[PBEsol] perovskite CaTiO3 with 1 Ca replaced by Ba and 1 Ti by Hf in a supercell of 8 formula units, one quasi-random cell, stress-free, space group P1, pseudocubic axes a ≤ b ≤ c (remark: not checked against measurements): a = 3.839 Å, b-axis length = 3.883 Å, c lattice parameter = 3.887 Å, formula unit volume V_fu = 57.96 Å^3
[r2SCAN on HSE06 geometries] polar orthorhombic hafnia (Pca21), N-on-O substitution adjacent to an Al-on-Hf substitution, charge +3, spin 1/2, on the O site with 3 Hf at a mean 2.10 Å, about C1 symmetry, nucleus: N with 2 O at 1.32 to 1.35 Å and 1 Al at 1.95 Å, part of the defect and with the most spin (remark: the electron may be partly the host's own; in a test radical the isotropic part was over 25% off the all-electron value): a_iso(¹⁴N) = 55.2 MHz, dipolar hyperfine coupling T of ¹⁴N (A∥ = A_iso + 2T) = 35.3 MHz